Task: estimate the MGGAC result for CuTaF6 (P42/mcm).
Answer: theoretical band gap 1.30 eV

Task: estimate the HSE12 result for orthorhombic La4HF3Cl8 (Imm2).
Answer: theoretical band gap 5.87 eV

Task: estimate the TASK result for HgInBr4 (P-1).
Answer: theoretical band gap 3.26 eV

Q: What does GGA-PBEsol give for orthorhombic MgCaSTe (Amm2) (constrained to the MgCdSTe lattice)?
A: The theoretical band gap is 1.09 eV.

Q: What does optB86b-vdW give for rhombohedral Y2Zn17 (R-3m) (ε_biax = +2.4% in the (0001) plane)?
A: The theoretical band gap is 0.00 eV.

Task: estimate the r²SCAN result for MgPbP2 (I-42d).
Answer: theoretical band gap 0.75 eV

Q: What does r²SCAN give for orthorhombic RuZr2N (Immm) (constrained to the TiZr2N lattice)?
A: The theoretical band gap is 0.00 eV.

Q: What does evGW@r2SCAN give for trigonal Ba3SrTaNbO9 (P3m1) (ε_biax = +1% in the (0001) plane)?
A: The theoretical band gap is 5.47 eV.